First-principles data

| Formula | System | Theory | Remark | Result |
|---|---|---|---|---|
| (110) surface of silicon with every outermost atom terminated by a single hydrogen atom | etch step (*Si)(*SiH)2SiH + H2O(g) + H2O(g) → (*SiH)2SiH(OH) + *SiH + H2O(g) (H2O breaking the Si-Si back bond, with a second H2O as the proton's relay), A_cell = 1.25 nm² | r2SCAN+rVV10 | its k-points omit Γ, so the gap may be too wide | calculated electronic gap of the starting thin slab model, counting surface states 2.07 eV; calculated post-step slab gap (thin slab, incl. surface states, free of gaseous products) 2.11 eV |
| bare α-Al2O3(0001) | reaction GaEt3 → GaEt2* + Et* (dissociative adsorption), 1.37 nm² cell | HSE06-D3(BJ)//r2SCAN+rVV10 | - | calculated E_gap (thin slab, incl. surface states, before reaction) 6.16 eV; pre-reaction HOMO level of the slab relative to E_vac -7.44 eV; position of the initial slab's lowest empty electronic state relative to E_vac -1.28 eV; calculated gap between the highest occupied and lowest unoccupied levels of the thin slab bearing the adsorbed products (surface states included) 5.33 eV |
| hydroxylated m-ZrO2(-111) slab carrying 2.3 terminal OH, 2.3 bridging OH and 2.3 H2O per square nanometre | reaction O-H* + TiCl4 → O-TiCl3* + HCl (first ligand exchange), A_cell = 1.33 nm² | r2SCAN+rVV10 | other bonds change too | calculated E_LUMO − E_HOMO of the thin slab after the step (surface states counted, any volatile product removed) 3.30 eV |
| (101) face of α-cristobalite (SiO2) bearing 4.9 single silanols (≡Si–OH) per square nanometre | reaction Ga-O-H* + SiCl4 → Ga-O-SiCl3* + HCl (next cycle's ligand exchange; following O-H* + GaMe3 → O-GaMe2* + CH4 and then O-GaMe2* + H2O → O-GaMe(OH)* + CH4 and then O-GaMe(OH)* + H2O → O-Ga(OH)2* + CH4; the grafted Ga is bonded to one O and one OH of the surface), A_cell = 1.63 nm² | HSE06-D3(BJ)//r2SCAN+rVV10 | the saddle covers only part of the step; the starting surface has a lower form | calculated gap between the highest occupied and lowest unoccupied levels of the thin slab at the transition state (surface states included) 6.46 eV |